crystal, space group, system, method, remark, result
Ga₂Se₂Te, I4₁md, "substitutional Zn impurity at the Ga site, 1 of 16 replaced", r²SCAN, "doubtful: the moment doesn't fit the electron count, so bands are partly filled on this k-mesh", net spin moment of the cell 0.532 μB; largest spin moment on one atom 0.157 μB
HgCd₂S₂Se, Cmc2₁, "(100) facet, 18.9 Å thin film", HSE, -, calculated band gap 1.73 eV
IrCdRbCl₆, P312, "(112̄0) facet, 6.5 Å thin film", TASK, -, ionization energy 6.54 eV
ZrPdAs₂, P4/nmm, "(100) facet, 7.7 Å thin film", r²SCAN, -, density of states within about 0.2 eV of the Fermi level 0.568 states/eV per atom